formula	space group	system	theory	remark	result	experimental value
Pb4ScNb3O13	R3m	-	r²SCAN	-	net spin moment 0.00 Bohr magnetons per atom	-
Ca15Sc(BO3)(SeO3)15	P1	(001) surface	r²SCAN	-	γ_surf 0.55 J/m²	-
ReN2H	P3m1	-	r²SCAN+rVV10	-	formation energy from the elements -0.27 eV/atom	-
Mn2CrTaO6	R32	(0001) surface	r²SCAN+U	may be polar	γ_surf 1.74 J/m²	-
Ba2PbTiO6	Fm-3m	-	r²SCAN	-	density ρ 7.35 g/cc; energy relative to the most stable decomposition products 5 meV/atom; cohesive energy 5.52 eV/atom	-
KSnCl3	Pna2_1	(001) surface	r²SCAN+rVV10	perhaps lowered by a distortion	γ_surf 0.27 J/m²	-
LaTa2O6	R32	(02-21) surface	r²SCAN	-	γ_surf 1.20 J/m²	-
CrSi2	I4/mmm	-	LDA	-	shear modulus 187 GPa; elastic modulus 437 GPa	CrSi2 (P6222): shear modulus = 147 GPa, Young's modulus = 354.6 GPa